{"compound": "O_i near the SiO2/Si0.5Ge0.5(001) interface, Si0.5Ge0.5 strained to Si", "system": "0.8 Å into the Si0.5Ge0.5 from interface 2, 2 Si neighbours at charge 0, 2 Si at charge -2", "method": "HSE06", "remark": "one site in one model; its rebonding leaves an atom further out short of a bond; its depth differs with its charge; this method missed its lab check", "a_iso (73Ge, atom with the most spin, q = -1) [MHz]": -100.1}
{"compound": "a Si vacancy near the interface of HfO2/SiO2 on Si0.5Ge0.5(001) strained to Si", "system": "7.4 Å into the Si0.5Ge0.5 from interface 1, the upper (001) face of Si0.5Ge0.5 against SiO2, at a site bonded to 4 Si", "method": "HSE06", "remark": "one site in one model; the defect moves or rebonds away from this site; its rebonding leaves an atom further out short of a bond; this method missed its lab check", "a_iso (73Ge, atom with the most spin, q = +1) [MHz]": -148.9}
{"compound": "regular Ge-Ge bond with added 2 H near the interface of nitrided GeO2 on Ge(001)", "system": "distance from interface 2 into the Ge: 1.1 Å", "method": "HSE06", "remark": "one site in one model; the passivant doesn't stay bonded at the defect; its depth differs with its charge; this method missed its lab check", "a_iso (73Ge, atom with the most spin, q = +3) [MHz]": -205.9}